We ran r2SCAN+rVV10 shifted to the HSE06 gap on C14H15NO5 [P1] and found that its refractive index at 589 nm (at 51° from a) is 1.55, its refractive index at 589 nm (at 42° from c) is 1.87 and its refractive index at 589 nm (at 40° from a) is 2.14.

We ran r2SCAN+rVV10 on SrAtF [P4/nmm] and found that its volume is 28.1 Å³/atom.

When intermetallic MgHfZr2 [R3m] is calculated with DFT-r2SCAN, the resistivity times mean free path along worst axis is 32.6 ×10⁻¹⁶ Ω m².

When dysprosium chromate(V) [I4122] is calculated with DFT-HSE06 (remark: 4f levels left out), the theoretical band gap is 1.99 eV.